First-principles data

At the r2SCAN+U level, Tl2NiVF6 in Fm-3m shows a field gradient Vzz (Tl) of 0.00 ×10²¹ V/m², a field gradient Vzz (Ni) of 0.00 ×10²¹ V/m², a field gradient Vzz (V) of 0.00 ×10²¹ V/m², a field gradient Vzz (F) of 8.70 ×10²¹ V/m² and a field gradient's asymmetry (F) of 0.00.